Computed values

formula; space group; system; functional; remark; result
hexagonal Zr₄GaGeC₂; P6̄m2, No. 187; neutral carbon monovacancy, pure-element reservoirs, 32-atom supercell; BEEF-vdW; doubtful: it includes the strain energy of another functional's geometry; defect formation energy 3.10 eV
YPdAl5; P4/mmm; neutral H interstitial, 28-atom cell; optB86b-vdW; -; DOS near EF (about ±0.4 eV) 0.289 states/eV per atom